BaAl3Ge2 in C2/m was studied in r2SCAN meta-GGA, where its absorption of a small sphere in water (400 to 700 nm) equals 8.4 μm²/μm³ and its absorption of a small sphere in water (700 to 1350 nm) equals 4.1 μm²/μm³.